Computed values

| formula | space group | theory | result |
|---|---|---|---|
| W₃O₈ | Pbam, #55 | r²SCAN+U | single-axis rms displacement u_rms (W, 0 K) 0.026 angstrom; single-axis rms displacement u_rms (O, 0 K) 0.055 angstrom |
| GeV₂O₄F₂ | Pnma, #62 | r²SCAN+U | single-axis rms displacement u_rms (Ge, 0 K) 0.034 angstrom; single-axis rms displacement u_rms (V, 0 K) 0.038 angstrom; single-axis rms displacement u_rms (O, 0 K) 0.053 angstrom; single-axis rms displacement u_rms (F, 0 K) 0.062 angstrom |